Computed values

RbK4AuP2 (R-3m) by HSE06 hybrid DFT (remark: without LO-TO splitting) -> maximum zone-center phonon frequency (no LO-TO splitting) 307 cm-1
Pd$_{2}$AuIn (P4/mmm) by MACE-MPA-0 (machine-learned potential) (remark: without LO-TO splitting) -> maximum zone-center phonon frequency (no LO-TO splitting) 164 cm-1
CaLaCoGa (F-43m) by HSEsol (remark: not the ground state; without LO-TO splitting) -> maximum zone-center phonon frequency (no LO-TO splitting) 187 cm-1
Ta$_{2}$Hf$_{2}$GeSi (P4mm) by PET-MAD-S 1.6 (machine-learned potential) (remark: without LO-TO splitting) -> maximum zone-center phonon frequency (no LO-TO splitting) 387 cm-1
LiSrAs (P4/nmm), in the unit cell of LiSrP by HSE06 hybrid DFT (remark: without LO-TO splitting) -> maximum zone-center phonon frequency (no LO-TO splitting) 424 cm-1
PtNi2Pb (I-4m2), on the lattice of PtNi2Ga by DFT (PBEsol) (remark: without LO-TO splitting) -> maximum zone-center phonon frequency (no LO-TO splitting) 284 cm-1
Ru$_{2}$GeGa (P4/mmm) by PET-OMat-S (machine-learned potential) (remark: without LO-TO splitting) -> maximum zone-center phonon frequency (no LO-TO splitting) 232 cm-1
MgCdS$_{2}$ (P4/mmm) by SevenNet-0 (machine-learned potential) (remark: without LO-TO splitting) -> maximum zone-center phonon frequency (no LO-TO splitting) 228 cm-1
MgIn$_{2}$GeN$_{4}$ (I-42m) by r2SCAN meta-GGA (remark: without LO-TO splitting) -> maximum zone-center phonon frequency (no LO-TO splitting) 692 cm-1
InTlAl$_{3}$Sb$_{5}$ (Imm2) by PET-OMat-S (machine-learned potential) (remark: without LO-TO splitting) -> maximum zone-center phonon frequency (no LO-TO splitting) 310 cm-1
MoFe$_{5}$ (C2/m), in the unit cell of MoCr$_{5}$ by DFT (PBEsol) (remark: without LO-TO splitting) -> maximum zone-center phonon frequency (no LO-TO splitting) 301 cm-1
TiRh$_{5}$ (Cmmm) by DFT (PBEsol) (remark: without LO-TO splitting) -> maximum zone-center phonon frequency (no LO-TO splitting) 261 cm-1
HfNbBN (R3m) by DFT (PBEsol) (remark: without LO-TO splitting) -> maximum zone-center phonon frequency (no LO-TO splitting) 701 cm-1
zinc diphosphide (P-3m1) by DFT-LDA (remark: without LO-TO splitting) -> maximum zone-center phonon frequency (no LO-TO splitting) 372 cm-1
Ag3AsSe4 (P-43m) by DFT-LDA (remark: without LO-TO splitting) -> maximum zone-center phonon frequency (no LO-TO splitting) 219 cm-1
PdPtAgGa (I4/mmm) by SevenNet-0 (machine-learned potential) (remark: without LO-TO splitting) -> maximum zone-center phonon frequency (no LO-TO splitting) 209 cm-1